First-principles data

With SCAN, we obtain for Na2LiN3C3O3 in Cm an electron effective mass of 0.64 electron masses. Calculations on CsTlAgTiF6 in F-43m, No. 216 with LDA (remark: doubtful) yield a density of states within about 0.4 eV of the Fermi level of 0.467 states/eV per atom and a spin polarisation near the Fermi level of 66.49 %.